Calculated properties

## BaBr₂H₆Sr₃ (#8)
optPBE-vdW results
hole mass (harmonic mean over directions): 0.392 m_e
energy of mixing from Ba2H3Br and Sr2H3Br in the P-3m1 structure: 6.863 meV/atom

## Ca8SeSTe6 (Pmm2)
PBEsol results
hole mass (harmonic mean over directions): 0.355 m_e
shear modulus (Hill average): 7.98 GPa
Young's modulus (Hill average): 22.14 GPa
highest zone-centre vibration of the computed cell: 244.5 cm⁻¹
Poisson's ratio (Hill average): 0.388
longitudinal speed of sound in a polycrystal: 3.553 km/s

## La₂NaS₆Ta (#146)
PBEsol results
hole mass (harmonic mean over directions): 0.651 m_e
shear modulus (Hill average): 14.27 GPa
Young's modulus (Hill average): 37.85 GPa
elastic constant C11: 77.75 GPa
elastic constant C12: 50.77 GPa
elastic constant C13: 22.94 GPa

## BaMnO₆W (#149)
rMGGAC results
hole mass (harmonic mean over directions): 1.887 m_e
largest spin moment on one atom: 2.920 μB

## Mg5SSe4 (R3m)
optB88-vdW results
hole mass (harmonic mean over directions): 0.639 m_e

## Y4Ge2Br3Cl (Cm)
r2SCAN+D3(BJ) results
hole mass (harmonic mean over directions): 0.568 m_e
highest zone-centre vibration of the computed cell: 231.0 cm⁻¹
energy of mixing from Y2GeCl2 and Y2GeBr2 in the P-3m1 structure: 1.270 meV/atom

## RbLiTeF6 (P312)
r2SCAN results
remark: doubtful
hole mass (harmonic mean over directions): 6.982 m_e

## AlHfLiPd (#216)
mTASK results
hole mass (harmonic mean over directions): 0.556 m_e

## F₆InY (#225)
PBEsol results
remark: doubtful
hole mass (harmonic mean over directions): 3.904 m_e

## Al₂Ga₂N₅Sc (#160)
r2SCAN results
hole mass (harmonic mean over directions): 0.739 m_e

## AlGaIn₂Se₆ (#1)
MGGAC results
remark: doubtful
hole mass (harmonic mean over directions): 0.601 m_e

## Cl₄F₂K₂Si (#12)
r2SCAN results
remark: doubtful
hole mass (harmonic mean over directions): 1.466 m_e

## AlPS₄ (#82)
PBEsol+D3 results
hole mass (harmonic mean over directions): 0.892 m_e

## GaAl4As4P (I-4m2)
PBEsol results
hole mass (harmonic mean over directions): 0.242 m_e
shear modulus (Hill average): 41.33 GPa
Young's modulus (Hill average): 104.7 GPa
elastic constant C11: 138.1 GPa
elastic constant C12: 30.31 GPa

## As₂CaSr₂ (#164)
LDA results
hole mass (harmonic mean over directions): 0.246 m_e
shear modulus (Hill average): 18.16 GPa
Young's modulus (Hill average): 47.84 GPa
elastic constant C11: 70.41 GPa
elastic constant C12: 40.32 GPa

## GaIrMgTi (#216)
r2SCAN results
hole mass (harmonic mean over directions): 0.678 m_e